r2SCAN meta-GGA run on a-InGaZnO4 obtained at a quenching rate of 270 K ps⁻¹, O atom (neighbours Ga at 1.79 Å (which has 4 O), Ga at 1.82 Å (4 O), In at 2.55 Å (4 O); 2.3 Å from the defect) at an O vacancy (charge 0; the missing O was bonded to 2 In and 1 Ga; nearest metals In at 1.0 Å, In at 2.2 Å, Ga at 2.9 Å, Ga at 3.4 Å and Zn at 3.7 Å) (remark: such values missed their lab check; a learned potential made the glass; the structure isn't a minimum in HSE06) finished: NQCC C_Q for ¹⁷O = -5.93 MHz, electric-field-gradient (EFG) asymmetry η = 0.55
HSE06 on r2SCAN geometries run on amorphous oxide with a metal composition of In:Ga:Zn = 1:4:1, O atom (bonded to 3 Ga; 2.71 Å from the defect) at interstitial H (charge -1; as H on metal; nearest metals Zn at 1.6 Å, Ga at 1.8 Å, Ga at 2.7 Å, Ga at 3.4 Å and Ga at 3.4 Å) (remark: such values missed their lab check; a learned potential made the glass; usually not the lowest form at this charge) finished: NQCC C_Q for ¹⁷O = 6.96 MHz
HSE06 on r2SCAN geometries run on amorphous oxide with a metal composition of In:Ga:Zn = 2:1:1, O atom (bonded to 1 In, 1 Ga and 1 Zn; to 2 In, 1 Ga and 1 Zn without the defect; 3.42 Å from the defect) at an O vacancy holding one H (charge -1; as H on metal; the missing O was bonded to 1 In, 1 Ga and 1 Zn; nearest metals In at 2.2 Å, In at 2.6 Å, Ga at 3.3 Å, Zn at 3.6 Å and Ga at 3.8 Å) (remark: such values missed their lab check; a learned potential made the glass; it may ionize in a larger cell; metals trap two of the electrons, and in HSE06 such forms are almost never as stable as charge +1; includes a lasting rearrangement of the glass) finished: NQCC C_Q for ¹⁷O = 3.49 MHz
LAK on r2SCAN geometries run on amorphous oxide with a metal composition of In:Ga:Zn = 2:3:1, O atom (bonded to 2 In and 2 Ga; 3.77 Å from the defect) at interstitial H (charge -1; as H on metal; nearest metals Zn at 1.6 Å, Ga at 1.9 Å, Zn at 2.3 Å, Ga at 2.8 Å and Ga at 3.0 Å) (remark: such values missed their lab check; a learned potential made the glass; usually not the lowest form at this charge) finished: NQCC C_Q for ¹⁷O = -2.37 MHz
HSE06 on r2SCAN geometries run on amorphous oxide with a metal composition of In:Ga:Zn = 10:1:1, O atom (bonded to 2 In, 1 Ga and 1 Zn at 1.88 to 2.22 Å), defect-free, quenched sample 4 (remark: such values missed their lab check; a learned potential made the glass) finished: NQCC C_Q for ¹⁷O = -2.81 MHz
r2SCAN meta-GGA run on amorphous oxide with a metal composition of In:Ga:Zn = 1:1:2, O atom (bonded to 2 In and 2 Zn; 3.07 Å from the defect) at interstitial H (charge -1; as H on metal; nearest metals Zn at 1.7 Å, Zn at 1.7 Å, Zn at 2.7 Å, In at 2.9 Å and Zn at 3.0 Å) (remark: such values missed their lab check; a learned potential made the glass; usually not the lowest form at this charge) finished: NQCC C_Q for ¹⁷O = -3.42 MHz, electric-field-gradient (EFG) asymmetry η = 0.62
LAK on r2SCAN geometries run on amorphous oxide with a metal composition of In:Ga:Zn = 1:3:2, O atom (bonded to 1 Ga and 2 Zn at 1.80 to 2.02 Å), defect-free, quenched sample 1 (remark: such values missed their lab check; a learned potential made the glass) finished: NQCC C_Q for ¹⁷O = 4.17 MHz
LAK on r2SCAN geometries run on a-Ga-Zn-O (cation ratio Ga:Zn = 2:1), O atom (neighbours Ga at 1.86 Å (which has 4 O), Ga at 1.91 Å (5 O), Ga at 1.98 Å (4 O); 2.23 Å from the defect) at an O vacancy holding one H (charge +1; as H on metal; the missing O was bonded to 3 Ga; nearest metals Ga at 1.8 Å, Ga at 2.0 Å, Ga at 2.3 Å, Zn at 3.2 Å and Ga at 3.3 Å) (remark: such values missed their lab check; a learned potential made the glass) finished: NQCC C_Q for ¹⁷O = 5.41 MHz, electric-field-gradient (EFG) asymmetry η = 0.53
HSE06 on r2SCAN geometries run on a-In-Ga-O (cation ratio In:Ga = 1:1), O atom (bonded to 2 In and 2 Ga; 3.37 Å from the defect) at an O vacancy (charge 0; the missing O was bonded to 1 In and 2 Ga; nearest metals Ga at 1.6 Å, In at 1.6 Å, Ga at 2.7 Å, Ga at 3.0 Å and In at 3.2 Å) (remark: such values missed their lab check; a learned potential made the glass) finished: NQCC C_Q for ¹⁷O = 2.63 MHz
LAK on r2SCAN geometries run on amorphous In-Zn oxide (In:Zn = 1:3), O atom (bonded to 1 In and 3 Zn; 3.71 Å from the defect) at interstitial H (charge -1; as H on metal; nearest metals Zn at 1.7 Å, Zn at 1.8 Å, Zn at 2.5 Å, Zn at 2.6 Å and Zn at 3.0 Å) (remark: such values missed their lab check; a learned potential made the glass; usually not the lowest form at this charge; includes a lasting rearrangement of the glass) finished: NQCC C_Q for ¹⁷O = 1.78 MHz
LAK on r2SCAN geometries run on amorphous oxide with a metal composition of In:Ga:Zn = 5:1:3, O atom (bonded to 2 In, 1 Ga and 1 Zn at 1.86 to 2.54 Å), defect-free, quenched sample 3 (remark: such values missed their lab check; a learned potential made the glass) finished: NQCC C_Q for ¹⁷O = 2.93 MHz
LAK on r2SCAN geometries run on a-Ga-Zn-O (cation ratio Ga:Zn = 1:2), O atom (bonded to 1 Ga and 2 Zn; 3.11 Å from the defect) at an O vacancy holding one H (charge -1; as H on metal; the missing O was bonded to 2 Ga and 2 Zn; nearest metals Ga at 1.8 Å, Zn at 2.6 Å, Zn at 2.8 Å, Zn at 3.3 Å and Zn at 3.4 Å) (remark: such values missed their lab check; a learned potential made the glass; metals trap two of the electrons, and in HSE06 such forms are almost never as stable as charge +1; includes a lasting rearrangement of the glass) finished: NQCC C_Q for ¹⁷O = 4.41 MHz